Computed values

Crystal & Space group & System & Method & Remark & Result \\
\hline
HfTiN$_{2}$Cl$_{2}$ & P2$_{1}$/m, monoclinic & freestanding sheet, 1-layer slab & revPBE & - & ionization energy 6.33 eV \\
InGa2P2As & - & (100) film, about 8 Å thick (on the ordered crystal's own axes) & HSE06@PBE & - & theoretical E$_{g}$^dir 2.021 eV \\
SiO2 & P6322 & neutral O vacancy (site 2 of 2), 36-atom cell, O-rich & revPBE+D3 & doubtful: it includes the strain energy of another functional's geometry & E$_{f}$ 4.74 eV \\
VPd$_{3}$Ni$_{2}$SiGe$_{2}$ & Pm, monoclinic & - & DFT (PBEsol) & - & magnetic moment per atom 0.15 μB/atom \\
LaSbTe & P4/nmm, tetragonal & neutral lanthanum vacancy, periodic cell with 24 atoms & DFT (PBEsol) & - & average nearest-neighbor outward relaxation at the defect site -0.021 Å; largest host-atom relaxation distance 0.112 Å \\
Ga$_{4}$P$_{2}$AsSb & R3m, rhombohedral & - & DFT (r2SCAN) & - & theoretical energy gap between occupied and unoccupied states 0.109 eV \\
PbCdSSe & R3m, rhombohedral & (11$\bar{2}$0) surface, film 8.3 angstroms in thickness & DFT (PBEsol) & - & average nearest-neighbor distance 2.592 Å; z$_{max}$ − z$_{min}$ of the slab's atomic positions 6.762 Å; closest atom–atom distance 2.465 Å \\
RuIrNiSi$_{6}$ & Imm2, orthorhombic & (100) surface, film 3.9 angstroms in thickness & DFT (PBE) & - & work function 4.76 eV \\
Ga$_{2}$AlAs$_{2}$Sb & P3m1, trigonal & (11$\bar{2}$0) surface, film 10.4 angstroms in thickness & DFT (PBEsol) & doubtful: it includes the strain energy of another functional's geometry & E$_{surf}$ 0.62 J m-2 \\
VTiCN & R3m, rhombohedral & (11$\bar{2}$0) surface, film 5.9 angstroms in thickness & DFT (PBEsol) & - & DOS within ~0.2 eV of E$_{F}$ 0.594 states/eV per atom \\
In$_{2}$Ga$_{2}$AlP$_{4}$As & Cm, monoclinic & - & DFT (PBEsol) & - & formation enthalpy -0.32 eV per atom \\
ordered Ge$_{0.75}$Sn$_{0.25}$ & P$\bar{4}$m2, tetragonal & neutral tin interstitial, periodic cell with 32 atoms & DFT (PBE) & - & largest host-atom relaxation distance 1.717 Å \\
SnCuO$_{2}$ & Cm, monoclinic & freestanding sheet, 1-layer slab & PBE+rVV10L & - & work function 4.42 eV \\
D022 VNi$_{3}$ & - & (100) surface, film 8.7 angstroms in thickness & DFT (PBEsol) & - & DOS within ~0.2 eV of E$_{F}$ 1.116 states/eV per atom \\
beta-diniobium nitride & - & neutral nitrogen vacancy (site 2 of 2), 27-atom supercell, Nb-rich conditions & DFT (PBEsol) & - & E$_{f}$ 1.00 eV \\
Ge$_{3}$C & R3m, rhombohedral & - & DFT (PBE) & - & DOS at the Fermi level 0.135 states/eV per atom \\